We ran DFT-HSE06 on an O vacancy with added N near the interface of amorphous Al2O3 on amorphous In3GaZn2O8 (2.6 Å into the amorphous In3GaZn2O8 from interface 1) (remark: one site in one model; the defect moves or rebonds away from this site; a lower structure may be missing; includes a wider rearrangement of the stack; an unsure charge correction; not checked against measurements) and found that its dissociation energy for release of a free N atom, EF = E_VBM of a-In3GaZn2O8 is 8.62 eV and its Eb(N) at EF = midgap of a-In3GaZn2O8 (vs. free N atom, Eb > 0 means bound) is 5.22 eV.
We ran r²SCAN+rVV10 on polar orthorhombic HfO2 doped with 3.12% Ca (cation-site basis) with both compensating (1.56%) and uncompensated (1.56%) vacancies on the O sites (stress-free, one quasi-random Hf31CaO62 cell, single domain, axis 1 the long one and 3 along the polarization as counted from fluorite) (remark: not checked against measurements) and found that its piezoelectric coefficient e33 is -1.38 C/m2, its piezoelectric coefficient e31 is -1.25 C/m2, its piezoelectric coefficient e32 is -1.36 C/m2, its piezoelectric coefficient e15 is -0.17 C/m2 and its piezoelectric coefficient e24 is 0.62 C/m2.
When the reaction HCOOH* → CHOH* + O* on Mo(321) precovered with 2.4 (Cp) per nm² (1.67 nm² cell) is calculated with harmonic transition-state theory on rev-vdW-DF2 (remark: this method missed its lab check on clean surfaces' barriers; the layer has a lower arrangement that the search missed), the log10 kf(200 °C) in s⁻¹ is 10.9, the log10 kf(300 °C) in s⁻¹ is 11.3, the log10 kf(400 °C) in s⁻¹ is 11.6 and the log10 of the reverse rate constant in s⁻¹ at 300 °C, per site at unit coverages is 0.4.
When the reaction WCl6(g) + 3 SiH4(g) → W(s) + 3 SiCl2(g) + 6 H2(g) is calculated with RPBE//rev-vdW-DF2 (remark: this method missed its lab check, putting depositions too far uphill), the reaction energy (electronic) is 0.50 eV, the ΔrG at 200 °C, pi = 1 bar for every gas is -3.11 eV, the ΔrG at 300 °C, pi = 1 bar for every gas is -3.79 eV and the ΔrG at 400 °C, pi = 1 bar for every gas is -4.48 eV.
When As on Ga's site with added H near the interface of Al2O3 on cation-terminated In0.5Ga0.5As(001) (3.1 Å into the In0.5Ga0.5As from interface 1, the upper cation-terminated (001) face of In0.5Ga0.5As against Al2O3) is calculated with DFT-HSE06 (remark: one site in one model; the defect moves or rebonds away from this site; the passivant doesn't stay bonded at the defect; not checked against measurements), the energy gained by moving H from an interstitial site 7.3 Å into In0.5Ga0.5As to the bound site, EF at the conduction-band edge of In0.5Ga0.5As is 0.89 eV.
When the magnesium–tin complex (Mg_Hf–Sn_Hf) in monoclinic HfO2 in P2_1/c (in its lowest form at each charge) is calculated with DFT-HSE06 (remark: the pair may not be bound; not checked against measurements), the ΔE_form at ε_vol = -1.5% (hydrostatic), q = -4, EF at VBM is 378 meV, the ΔE_form at ε_vol = +1.5% (hydrostatic), q = -4, EF at VBM is -326 meV, the ΔE_form (-2% biaxial strain, (001) plane, q = -4, EF at VBM) is 752 meV, the ΔE_form (+2% biaxial strain, (001) plane, q = -4, EF at VBM) is -700 meV, the change in defect formation energy at -1% strain under uniaxial stress along [100], charge state -4, Fermi level at the VBM is 260 meV and the change in defect formation energy at +1% strain under uniaxial stress along [100], charge state -4, Fermi level at the VBM is -264 meV.
We ran r²SCAN ΔSCF on HSE06 geometries on an Al atom (bonded to 4 O at 1.75 to 1.99 Å; 3.8 Å from the defect's centre; 2.9 Å into the amorphous Al2O3 from the interface) at an O vacancy with added F (charge +1; 0.9 Å into the amorphous Al2O3 from the interface) in a stack of amorphous Al2O3 on amorphous InGaZnO4 (remark: atoms' shifts narrowly missed their lab check; one small model of the interface; includes a wider rearrangement of the stack; atoms move off their sites; the frozen core made Al's shifts 12% off in test molecules) and found that its Al 2p core-level shift with respect to the mean binding energy in the interior of a-Al2O3 without the defect is 0.90 eV.
When the silicon–silicon complex (Si_Zr–Si_Zr) in monoclinic ZrO2 in P2_1/c (charge +1, spin 1/2, about C1 symmetry, nucleus: O with 1 Si at 1.65 Å and 2 Zr at 2.18 to 2.72 Å, 2.13 Å from the atom with the most spin) is calculated with DFT-HSE06, the oxygen-17 hyperfine interaction tensor eigenvalue closest to zero is -14.1 MHz, the ¹⁷O principal hyperfine coupling constant (middle by magnitude) is -15.3 MHz, the largest-magnitude principal value of the ¹⁷O hyperfine tensor is -188 MHz and the core correction A1c to the ¹⁷O Fermi-contact hyperfine coupling is 48.8 MHz.
When the band of the Ru-O stretch of O bonded to C and Ru (mixed with the skeletal bend at Ru bonded to four O; one mode per cell) at the reacting site after the step O-Ru(C5H5)* + HCOOH → O-Ru(O2CH)* + CpH (earlier: RuCp2 binds at O-H and loses Cp as CpH) on α-cristobalite SiO2(101) slab bearing 4.9 single silanols (≡Si-OH) per square nanometer of surface (1.6 nm² cell) is calculated with DFT-PBEsol (remark: such values missed their lab check in r2SCAN+rVV10; the product may have lower forms; less sure, as it couples to atoms that were held), the harmonic vibrational frequency is 409 cm^-1.
When the second intermediate in the aqueous cleavage of the Si-Sb bond of Si(OH)3-SbH2 (a cluster model of antimony-doped silicon) by HF (3 further explicit waters, etchant at 1 mol/L, associative path; at this point: with the bond broken and a new group on the center) is calculated with ωB97M-V/SMD//B3LYP-D4, the charge of the central Si in Knizia's intrinsic atomic orbital scheme is 2.01 e, the IAO charge q(Sb) of the leaving atom is -0.49 e and the Wiberg bond index of the newly formed Si–F bond is 0.62.
When an In atom (bonded to 5 O at 2.05 to 2.24 Å) in amorphous In-Ga-Zn oxide (In:Ga:Zn = 4:1:1) (defect-free, quenched sample 7) is calculated with LAK on r²SCAN geometries (remark: such values missed their lab check, which had only other elements; a learned potential made the glass), the C_Q(¹¹⁵In) is 109 MHz.
When the reaction La-O + CH3OH → La-OCH3 + H-O of one molecule with one La-O bond in amorphous-phase La2O3 (at one 2.41 Å bond picked as typical, with the attacked La bonded to 6 O, and the leaving O to 4 La at angles of 95°, 98° and 110° to the bond) is calculated with r²SCAN+rVV10 (remark: a learned potential made the glass; other bonds change too; the molecule falls apart with no barrier; the attacked bond doesn't fully break; the search may have missed a lower form), the zero-point energy correction to the reaction energy (relative to the free gas and the empty glass) is 0.12 eV.
We ran rev-vdW-DF2 on the band of the O-H stretch of OH bonded to Si (3 modes per cell) at the reacting site after the step O-H* + HfCl4 → O-HfCl3* + HCl on Si(111), with one OH on each top Si atom (1.2 nm² cell) (remark: not checked against measurements; an idealized termination; the product may have lower forms) and found that its absolute IR intensity A per cell (E-field perpendicular to the surface) is 42 km/mol.
We ran HSE06 on r²SCAN geometries on an O atom (bonded to 1 In, 1 Ga and 1 Zn; 3.18 Å from the defect) at interstitial H (charge -1; as a hydroxyl; nearest metals Ga at 2.3 Å, Ga at 2.3 Å, Ga at 2.7 Å, In at 2.8 Å and In at 2.9 Å) in a-InGaZnO (In:Ga:Zn = 2:3:1) (remark: such values missed their lab check; a learned potential made the glass; metals trap two of the electrons, and in HSE06 such forms are almost never as stable as charge +1) and found that its ¹⁷O quadrupole coupling constant (C_Q) is 4.91 MHz.
We ran LAK on r²SCAN geometries on an O atom (bonded to 2 In and 1 Ga at 1.85 to 2.13 Å) (the lower in coupling of 2 such) in amorphous In-Ga oxide (In:Ga = 3:1) (defect-free, quenched sample 6) (remark: such values missed their lab check; a learned potential made the glass) and found that its ¹⁷O quadrupole coupling constant (C_Q) is 4.57 MHz.
We ran rev-vdW-DF2//r²SCAN+rVV10 on B2H6 on bare beta-Si3N4(0001) (coverage 0.67 per nm², reacted: split into B2H5 (on N and Si) and H (on Si), 2 B-H bonds opened) (remark: not checked against measurements; the surface is metastable, as it has a lower form; other products may be lower) and found that its reactive chemisorption energy, gas-phase reference (negative = exothermic) is -3.88 eV.
When the gas-phase dissociative electron attachment e⁻ + MoO2H(iPr-amd) → MoO2H⁻ + iPr-amd (iPr-amd: N,N'-diisopropylacetamidinato) is calculated with r²SCAN-D4//ωB97X-D3(BJ) (remark: not checked against measurements), the 0 K thermochemical threshold energy is 2.37 eV.
We ran PBEsol ΔSCF on r²SCAN+rVV10 geometries on a surface Al atom (bonded to 3 O, and to F of the adsorbate; 0.2 Å above the adsorbate-free surface's top heavy atom) beside intact adsorbed CH2F2 on bare α-Al2O3(0001) (coverage 0.73 per nm²) (remark: its lab check passed, but had no case like this; its calibration, in a metal, may not carry over) and found that its Al 2p3/2 binding energy (referenced to the vacuum level of the adsorbate-free surface, calibrated to one measured line) is 78.84 eV.
We ran RPBE on ordered Ga-for-Ge substitution (1 per 16 Ge sites) in Ge in Fd-3m (neutral Ge15Ga cell of symmetry F-43m, in shear on (111) along [11-2], other stresses relaxed) and found that its true shear stress at a shear strain of 21% is 4.60 GPa, its true shear stress at a shear strain of 24.5% is 4.88 GPa, its true shear stress at a shear strain of 26.2% is 4.91 GPa, its true shear stress at a shear strain of 28% is 4.88 GPa and its true shear stress at a shear strain of 31.5% is 4.71 GPa.
When the reaction Ni(CH3CH(CH3)NCHCHNC(CH3)CH3)* → Ni* + CH3CH(CH3)NCHCHNC(CH3)CH3* on Ni/Si-terminated NiSi(010) (axes b < a < c) is calculated with optB88-vdW//rev-vdW-DF2 (remark: this method puts whole depositions too far uphill), the ΔE_rxn (species adsorbed separately) is -0.14 eV.
We ran HSE06 (partly with r²SCAN force constants) + T-matrix on Zr on Al's site in wurtzite AlN in P63mc (charge +1) (remark: not checked against measurements; the defect's scattering is probably a little low; a charged defect's resonance can depend on the cell's size) and found that its lowest phonon resonance frequency (sharp or broad resonance) in the scattering phase shifts is 4.0 THz.
When a Ga vacancy close to the interface between an amorphous HfO2 layer and the amorphous InGa3Zn2O8 beneath it (3.0 Å into the amorphous InGa3Zn2O8 from interface 1) is calculated with TASK (remark: one site in one model; one charge is only metastable; the glass itself may hold the carrier; the defect moves or rebonds away from this site; includes a wider rearrangement of the stack; a lower state of another sort isn't counted; the same calculation in HSE06 missed its lab check), the ε(+3/+2) − E_VBM, a-InGa3Zn2O8 is -0.66 eV.
We ran r²SCAN on HSE06 geometries on a substitutional copper impurity at the hafnium site (Cu_Hf) in hafnon (HfSiO4) (charge +1, spin 2, about C1 symmetry, nucleus: Cu with 5 O at 1.93 to 2.06 Å, part of the defect and with the most spin) (remark: a lower, rearranged state exists) and found that its atomic spin population (Voronoi partitioning) is 1.024 electrons.
When scission of surface-bound SiCl3CH3 into surface-bound CH3 and SiCl3 on Co(0001) is calculated with rev-vdW-DF2 (remark: this method missed its lab check; the path may rise further; only an estimate, as no saddle converged; further bonds break past the saddle), the forward activation barrier from the adsorbed reactant is 1.02 eV and the saddle-point energy with respect to the gaseous reactant is 0.55 eV.
We ran rev-vdW-DF2 on the surface reaction cyclo[CCCH2CH2CH(O)CCHCH](a) → CHCHCCH(O)CH2CH2CC(a) on the Ir(100) facet and found that its r‡(C–C), breaking bond is 1.94 Å, its absolute value of the transition-state imaginary frequency, frozen slab is 454 cm^-1, its q_Bader(ads) at the TS is -1.04 e and its E_ZPE(TS) − E_ZPE(IS) is -0.06 eV.
We ran r²SCAN+rVV10//rev-vdW-DF2 on SiH2I2_ad on the CoSi(100) facet terminated by both Co and Si in the presence of 20.5 preadsorbed cobalt atoms per nm² (1.17 nm² cell) (remark: the same calculation in rev-vdW-DF2 missed its lab check on clean surfaces; the energy of spin polarization is rev-vdW-DF2's; an adsorbed state may be short-lived; it may split as it lands; the slab's lower magnetic state isn't used) and found that its E_ads (negative if bound) is -1.82 eV.
When the fluorine–silicon complex (F_O–Si_In) in bixbyite In2O3 in Ia-3 (charge +2, C1 symmetry, local vibrational mode: the 3rd highest of 5) is calculated with HSE06 at r²SCAN's lattice (remark: its lab check passed, but had no case like this), the harmonic frequency is 754 cm^-1.
When a shorted capacitor of polar (Pca21) Hf0.5Zr0.5O2 (001) between Ti-ended TiN(111) electrodes (8 cation planes thick, ordered alloy, rock-salt TiN strained to fit the film, single domain, polarization counted from cubic fluorite, with Ge in place of all the outermost cations at its top interface, polarized toward the top interface) is calculated with r²SCAN+rVV10 (remark: not checked against measurements; an interface reacted), the through-thickness electric field in the film (positive along P, negative against it) is 3.9 MV/cm.
We ran DFT-r2SCAN on NbAl3 in I4/mmm (D022 structure, in compression along [001], other stresses relaxed) and found that its transverse strain perpendicular to the loading direction and to [100] at 0.8% compressive strain is 0.1 %, its transverse strain perpendicular to the loading direction and to [100] at 2% compressive strain is 0.3 %, its transverse strain perpendicular to the loading direction and to [100] at 4% compressive strain is 0.7 %, its transverse strain perpendicular to the loading direction and to [100] at 6% compressive strain is 1.1 %, its transverse strain perpendicular to the loading direction and to [100] at 8% compressive strain is 1.6 % and its transverse strain perpendicular to the loading direction and to [100] at 10% compressive strain is 2.3 %.
When S on C's site next to interstitial N in 4H-SiC in P63mc (4H polytype, charge +1, C1 symmetry, atom: the defect's N, with 1 C and 2 Si as neighbours) is calculated with DFT-r2SCAN, the Einstein wavenumber ν̃_E in the stiffest direction with the remaining atoms held fixed is 1128 cm^-1, the Einstein wavenumber along the intermediate principal axis (all other atoms fixed) is 730 cm^-1 and the Einstein wavenumber along the softest principal axis (all other atoms fixed) is 288 cm^-1.
When In on Sn's site in Zn2SnO4 in P4122 is calculated with DFT-r2SCAN, the Bader charge on In for defect charge state q = +1 is 1.94 e and the Bader charge on In for defect charge state q = -1 is 1.95 e.
We ran DD-r²SCAN on a substitutional niobium impurity at the magnesium site (Nb_Mg) in rock-salt MgO (net spin 0 μB at charge +3 and 1 μB at charge +2) (remark: such values missed their lab check) and found that its PL FWHM (0 K, hole capture, initial charge +2) is 0.76 eV.